Calculated properties

formula & symmetry & theory & remark & formation energy from the elements [eV per atom] \\
\hline
intermetallic Ni$_{3}$Pt & P6$_{3}$/mmc & WC & doubtful: it includes the strain energy of another functional's geometry & -0.04 \\
Au6InSb & P-6m2 & MACE-MPA-0 (machine-learned potential) & - & -0.03 \\
As$_{5}$Ga$_{6}$P & C2 & DFT-r2SCAN & - & -0.47 \\
Cd$_{2}$Hg$_{2}$MgSe$_{10}$Zn$_{5}$ & Pm & DFT-PBEsol & - & -0.58 \\
AsNi$_{4}$P$_{3}$Yb$_{2}$ & Amm2 & DFT-HSE06 & - & -0.88 \\
intermetallic Ir$_{3}$Co$_{5}$Ni$_{2}$ & P3m1 & DFT-PBEsol & - & 0.09 \\
AsCoO$_{6}$Sr & P312 & DFT-r2SCAN & - & -1.69 \\
Y10CdAg & I4/mmm & r²SCAN+SOC & - & -0.08 \\
S$_{4}$Se$_{4}$Sn$_{2}$TiZr & P$\bar{1}$ & r²SCAN+D3(BJ) & - & -0.96 \\
CaPb$_{4}$S$_{5}$ (calcium lead sulfide) & Immm & DFT-HSE06 & doubtful: it includes the strain energy of another functional's geometry & -0.89 \\
Cu$_{2}$LiS$_{4}$Sb & Pc & PET-OMAD-S (machine-learned potential) & - & -0.45 \\
BaSe$_{3}$Si & C2/m & DFT-r2SCAN & - & -1.33 \\